Computed values

| Crystal | Space group | Case | Method | Remark | Result |
|---|---|---|---|---|---|
| W2TaN3 | P31c | neutral Ta vacancy (VTa), 36-atom cell, chemical potentials of the pure elements | DFT-PBE | - | defect formation enthalpy ΔH_f -0.67 eV |
| Hf2PS2Cl | Pm | 2D slab, 2L | rev-vdW-DF2 | doubtful | E_vac − E_CBM 5.38 eV |